First-principles data

MoPt (P4/mmm) was studied in DFT (r2SCAN), where its density of states within about 0.2 eV of the Fermi level equals 0.795 states/eV per atom and its mean Fermi velocity equals 4.741 10⁵ m/s. Within rVV10, a 2D sheet of YCuMnTe<sub>3</sub> (No. 63) (1 ML) is found to have a density of states within about 0.2 eV of the Fermi level of 0.236 states/eV per atom, a spin polarisation near the Fermi level of 10.28 % and a largest spin moment on one atom of 4.083 μB. a (1 1 0)-oriented V<sub>4</sub>MoMn<sub>5</sub> surface (No. 123) (t<sub>film</sub> = 6.0 Å) was studied in DFT-PBEsol (remark: doubtful), where its density of states within about 0.2 eV of the Fermi level equals 0.967 states/eV per atom, its spin polarisation near the Fermi level equals -22.62 % and its largest spin moment on one atom equals 1.535 μB. Within DFT (r2SCAN), a film, in (11-20) orientation, of LaRhGe (about 8 Å thick, orientation given in the ordered crystal's axes, with silicon in place of the outermost germanium) is found to have a density of states within about 0.2 eV of the Fermi level of 0.566 states/eV per atom. Within DFT-PBEsol, a (10-10)-oriented Y<sub>3</sub>NiGa<sub>3</sub>Si<sub>2</sub> surface (No. 189) (t<sub>film</sub> = 11.8 Å) is found to have a density of states within about 0.2 eV of the Fermi level of 0.356 states/eV per atom. Within HISS, the (100) surface of ScNb2Si2 (P4/mbm) (10.3 Å film) is found to have a density of states within about 0.2 eV of the Fermi level of 0.527 states/eV per atom. Pd<sub>2</sub>AgSn<sub>4</sub> (No. 166) was studied in r2SCAN+D3(BJ) (remark: doubtful), where its density of states within about 0.2 eV of the Fermi level equals 0.349 states/eV per atom. La<sub>5</sub>P<sub>4</sub>Sb (No. 12) was studied in DFT-PBEsol, where its density of states within about 0.2 eV of the Fermi level equals 0.165 states/eV per atom, its shear modulus (Hill average) equals 41.02 GPa, its Young's modulus (Hill average) equals 103.4 GPa, its Poisson's ratio (Hill average) equals 0.261, its longitudinal speed of sound in a polycrystal equals 4.766 km/s and its transverse speed of sound in a polycrystal equals 2.712 km/s. A 2D sheet of SnAsSe<sub>3</sub> (No. 186) (1 ML) was studied in rev-vdW-DF2, where its density of states within about 0.2 eV of the Fermi level equals 0.534 states/eV per atom. Within DFT-PBEsol, a (0 1 0)-oriented Mg<sub>2</sub>Pt<sub>3</sub>Pd<sub>8</sub> surface (No. 2) (t<sub>film</sub> = 5.9 Å) is found to have a density of states within about 0.2 eV of the Fermi level of 1.315 states/eV per atom. Within hybrid DFT (HSE06), a (1 0 1)-oriented Mg<sub>4</sub>FeRh<sub>5</sub> surface (No. 123) (t<sub>film</sub> = 6.0 Å) is found to have a density of states within about 0.2 eV of the Fermi level of 0.275 states/eV per atom, a spin polarisation near the Fermi level of -17.11 % and a largest spin moment on one atom of 3.709 μB. a (1 0 0)-oriented LaAuGaAl<sub>2</sub> surface (No. 44) (t<sub>film</sub> = 4.3 Å) was studied in WC (remark: doubtful), where its density of states within about 0.2 eV of the Fermi level equals 0.582 states/eV per atom. Within r2SCAN+SOC, Ti<sub>2</sub>Te<sub>3</sub> (No. 12) is found to have a density of states within about 0.2 eV of the Fermi level of 0.720 states/eV per atom. A 2D sheet of 1T-cobalt diselenide (3 layers thick) was studied in DFT (r2SCAN), where its density of states within about 0.2 eV of the Fermi level equals 0.602 states/eV per atom. Within DFT (r2SCAN), a (0 1 0)-oriented Au<sub>3</sub>GeSb surface (No. 2) (t<sub>film</sub> = 6.2 Å) is found to have a density of states within about 0.2 eV of the Fermi level of 0.380 states/eV per atom. Within hybrid DFT (HSE06), AgInSn<sub>2</sub> (No. 123) is found to have a density of states within about 0.2 eV of the Fermi level of 0.374 states/eV per atom and a mean Fermi velocity of 10.87 10⁵ m/s. Within rVV10, MoPd<sub>2</sub> (No. 166) is found to have a density of states within about 0.2 eV of the Fermi level of 1.117 states/eV per atom and a mean Fermi velocity of 3.941 10⁵ m/s. Within DFT (LDA), Hf2S3Te (Pm) is found to have a density of states within about 0.2 eV of the Fermi level of 0.098 states/eV per atom. a (1 0 1)-oriented Rh<sub>4</sub>Pt surface (No. 87) (t<sub>film</sub> = 9.7 Å) was studied in DFT (r2SCAN), where its density of states within about 0.2 eV of the Fermi level equals 1.511 states/eV per atom. Within DFT-PBEsol, a (1 0 0)-oriented Ti<sub>3</sub>GaAl<sub>2</sub> surface (No. 12) (t<sub>film</sub> = 12.6 Å) is found to have a density of states within about 0.2 eV of the Fermi level of 1.088 states/eV per atom. The (10-10) surface of HfPdSi (P-62m) (13.2 Å film) was studied in r2SCAN+rVV10+SOC, where its density of states within about 0.2 eV of the Fermi level equals 0.301 states/eV per atom. A film, in (010) orientation, of MnB<sub>4</sub> (manganese tetraboride) (≈11 Å thick, B → Ga substitution at the outermost B sites) was studied in hybrid DFT (HSE06) (remark: doubtful), where its density of states within about 0.2 eV of the Fermi level equals 0.117 states/eV per atom. Within BLYP, a (3 1 1)-oriented RhCo<sub>3</sub> surface (No. 221) (t<sub>film</sub> = 5.4 Å) is found to have a density of states within about 0.2 eV of the Fermi level of 1.347 states/eV per atom, a spin polarisation near the Fermi level of -55.57 % and a largest spin moment on one atom of 1.905 μB. a (11-20)-oriented Sc<sub>2</sub>SbTe surface (No. 194) (t<sub>film</sub> = 10.2 Å) was studied in DFT (LDA), where its density of states within about 0.2 eV of the Fermi level equals 0.585 states/eV per atom. Within DFT (r2SCAN), PdAuNiSn<sub>2</sub> (No. 156) is found to have a density of states within about 0.2 eV of the Fermi level of 0.355 states/eV per atom. Within HSEsol, a (10-11)-oriented hcp aluminium surface (No. 194) (t<sub>film</sub> = 15.3 Å) is found to have a density of states within about 0.2 eV of the Fermi level of 0.390 states/eV per atom. Within hybrid DFT (HSE06), a (0 0 1)-oriented VPd surface (No. 129) (t<sub>film</sub> = 17.8 Å) is found to have a density of states within about 0.2 eV of the Fermi level of 0.941 states/eV per atom. K<sub>2</sub>NaZnF<sub>6</sub> (No. 225) was studied in hybrid DFT (HSE06), where its density of states within about 0.2 eV of the Fermi level equals 0.784 states/eV per atom. Within DFT (r2SCAN), a (1 1 0)-oriented Mg<sub>2</sub>NiCu surface (No. 225) (t<sub>film</sub> = 8.7 Å) is found to have a density of states within about 0.2 eV of the Fermi level of 0.484 states/eV per atom. VAu (P21/m) was studied in DFT-PBEsol, where its density of states within about 0.2 eV of the Fermi level equals 0.807 states/eV per atom and its mean Fermi velocity equals 3.109 10⁵ m/s. The (110) surface of Ti2WRh (P4/mmm) (8.7 Å film) was studied in HSE03, where its density of states within about 0.2 eV of the Fermi level equals 0.825 states/eV per atom. Within DFT-PBEsol, La<sub>4</sub>AsTe<sub>3</sub> (No. 166) is found to have a density of states within about 0.2 eV of the Fermi level of 0.532 states/eV per atom, a shear modulus (Hill average) of 30.16 GPa, a Young's modulus (Hill average) of 78.16 GPa, an elastic constant C11 of 103.2 GPa, an elastic constant C12 of 33.09 GPa and an elastic constant C13 of 54.75 GPa.